LAK gives YNiInSi₂ (I4̄m2) an atomic volume of 18.1 Å3/atom.